clean Pt(111), reaction Hf(NMe2)4 → Hf(NMe2)3* + NMe2* (Hf(NMe2)4 = tetrakis(dimethylamido)hafnium), 1.07 nm² cell / r2SCAN+rVV10 (remark: crowded by its periodic images; its electronic state is in doubt) / Bader charge of the reacting Pt atom at the transition state: -0.39 e / Bader charge of the reacting Hf atom at the transition state: 2.31 e / Bader charge of the reacting N atom at the transition state: -0.97 e